First-principles data

Si-doped wurtzite GaN with Si on 18.8% of cation sites and charge-compensating vacancies on 6.25% of cation sites, stress-free, one quasi-random Ga36Si9N48 cell, single domain / PBEsol (remark: the same calculation in r2SCAN+rVV10 missed its lab check) / piezoelectric charge constant d33: 3.0 pm/V / piezoelectric charge constant d31: -1.6 pm/V / piezoelectric charge constant d15: -3.3 pm/V / effective thin-film piezoelectric constant d33,f, clamped in plane, along c: 2.28 pm/V
alpha-cristobalite SiO2 (101) surface carrying 4.9 × 10¹⁴ single silanols/cm², band of the symmetric C-H stretch of CH3 bonded to Si (2 modes per cell) at the reacting site after the step O-H* + SiMe3Cl → O-SiMe2Cl* + CH4, 1.6 nm² cell / rev-vdW-DF2 (remark: the product may have lower forms) / mean length of the bonds involved in the stretch: 1.103 Å
protolytic elimination of HBr from MoBr4 + HI to form MoBr3I in the gas phase / transition-state theory with Eckart tunneling on PBE0-D3(BJ)//ωB97X-D3(BJ) (remark: the same calculation in ωB97M-V missed its lab check on rates) / log10 k_HPL at 100 °C (k in cm³/molecule/s): -19.6 / log10 k_HPL at 200 °C (k in cm³/molecule/s): -18.2 / log10 k_HPL at 300 °C (k in cm³/molecule/s): -17.2 / log10 k_HPL at 400 °C (k in cm³/molecule/s): -16.5
gaseous SH⁺, triplet, cation of: sulfanyl radical / ωB97M-V//ωB97X-D3(BJ) (remark: the singlet is spin-contaminated, so the true gap is probably about twice this) / ΔE(triplet → singlet) excluding zero-point energy: 0.54 eV
diamond (carbon), arsenic at an interstitial site, charge +2, 1 unpaired electron / HSE06 (remark: from a small supercell, whose images affect the defect strongly) / d(As–C) for the 4th nearest C atom: 1.77 Å / k_stretch(As–C) for the 4th nearest C: 25.7 eV/Å²
surface reaction IrHCl2* + H* ⟶ IrCl2* + H2* on the Ir(111) slab / optB88-vdW//rev-vdW-DF2 (remark: the same calculation in rev-vdW-DF2 missed its lab check; only an estimate, as no saddle converged) / activation energy relative to the separately adsorbed reactants: 1.29 eV
amorphous TiO2 with 4.1×10¹⁴ OH/cm², reaction [C2H5O]* + Hf(NMe2)4 → NMe2* + [C2H5O]Hf(NMe2)3 (Hf(NMe2)4 = tetrakis(dimethylamido)hafnium) at a full inhibitor layer of ethanol (bound by EtOH + OH* → C2H5O* + H2O; 4.1 per nm²), less one molecule per cell,, 1.46 nm² cell, gas at 10 Pa / transition-state theory on HSE06-D3(BJ)//r2SCAN+rVV10 (remark: not checked against measurements; in the adsorbed product the ligand only bridges to the surface; one patch of a glass that a learned potential made; with estimated vibrations) / Ea for desorption of the gaseous product (Arrhenius, 250 °C): 1.53 eV / log10 of the first-order rate constant for desorption of the gaseous product in s⁻¹ at 250 °C: 7.4
titanium trialuminide (I4/mmm), tin diffusing by the vacancy mechanism, on Al's site, paired with a vacancy of Al / RPBE on r2SCAN geometries (remark: the same calculation in r2SCAN missed its lab check; an upper bound) / Ea for diffusion at constant cv: 0.60 eV
2H-WS2 (P63/mmc), C on S's site next to a vacancy of W, 2H polytype, at the measured lattice, charge -2, atom: C with 2 S at 1.79 Å and 2 W at 2.13 to 2.25 Å, part of the defect / PBEsol ΔSCF on r2SCAN geometries (remark: such values missed their lab check) / ΔEB(C 1s) relative to C_S (q = -2): 2.30 eV
aqueous cleavage of the Si-O bond of Si(OH)-O at a corner of the cage Si4O6, whose other corners bear H (a cluster model of SiO2) by OH⁻, 3 further explicit waters, etchant at 1 mol/L, associative path / LC-ωPBE-D3(BJ)/SMD//B3LYP-D4 (remark: this method missed its lab check) / G(reactant complex) − G(separated reactants) at 25 °C: -30.1 kJ/mol / G(TS1) − ΣG(isolated reactants) at 25 °C (Si–O bond formation and 2 H transfers): 33.2 kJ/mol / Gibbs free energy of the intermediate (adduct) relative to the separated reactants at 25 °C: -21.7 kJ/mol / G(TS2) − G(separated reactants) for the Si–O bond-breaking step at 25 °C: -12.3 kJ/mol / Gibbs free energy change from the separated reactants to the product complex at 25 °C: -88.3 kJ/mol
(111) surface of silicon with one H atop every top-layer Si atom, etch step (*Si)SiHF2 + HF(g) → *SiH + SiHF3(g) (HF breaking the last Si-Si back bond), 1.15 nm² cell / r2SCAN+rVV10 / bond length of the newly formed Si–H bond in the product state: 1.50 Å
charge-compensated Ga-doped tetragonal ZrO2 (P42/nmc) with Ga on 6.25% of cation sites and vacancies on 1.56% of O sites, clamped to the polar phase's (001) plane at -1% biaxial strain, in its own lowest orientation, one quasi-random Zr30Ga2O63 cell / r2SCAN+rVV10 (remark: not checked against measurements) / shortest pseudocubic lattice parameter: 5.000 Å / second-longest pseudocubic lattice parameter: 5.089 Å / maximum pseudocubic lattice parameter: 5.208 Å
lanthanum and tantalum co-doped Hf0.5Zr0.5O2, monoclinic P21/c polymorph, 6.25% and 6.25% of cation sites respectively, clamped to the polar phase's (001) plane at 0% biaxial strain, in its own lowest orientation, one quasi-random Hf14Zr14La2Ta2O64 cell / r2SCAN+rVV10 (remark: not checked against measurements) / mean static dielectric constant at fixed strain: 20.0 / static relative permittivity perpendicular to the film plane, strain held fixed, long axis along the normal and twofold axis lying in the plane: 16.5 / mean electronic dielectric constant: 4.81 / lowest eigenvalue of the clamped static dielectric tensor: 16.2 / intermediate principal clamped static permittivity ε^S: 21.5 / largest principal static εr at constant strain: 22.3
polar orthorhombic (Pca21) HfO2 with Gd on 6.25% of the cation sites and Ta on 6.25% of the cation sites, stress-free, one quasi-random Hf28Gd2Ta2O64 cell, uniform polarization reversal through the tetragonal structure / r2SCAN+rVV10 (remark: 4f levels left out) / volume per cation at the transition state: 33.51 Å³ / calculated energy band gap (at the transition state): 4.4 eV
amorphous HfO2 with 6.7×10¹⁴ OH/cm², reaction OH* + SiMe3(NHSiMe3) → hmds* + H2O (SiMe3(NHSiMe3) = hexamethyldisilazane), 1.19 nm² cell, gas at 10 Pa / transition-state theory on r2SCAN+rVV10 (remark: this method missed its lab check on sticking probabilities; one patch of a glass that a learned potential made; with estimated vibrations) / log10 A (s⁻¹), reaction from the adsorbed state, 250 °C: 11.7 / log10 of the surface reaction rate constant relative to the adsorbed state, k in s⁻¹, T = 250 °C: 2.1
ZnO (P63mc) with Si on 2.08% of the Zn sites (8.8×10²⁰ cm⁻³), periodic array of neutral dopants, at the undoped r2SCAN lattice, no spin-orbit coupling / LAK on r2SCAN geometries (remark: not checked against measurements) / ratio of free-electron concentration to dopant concentration: 2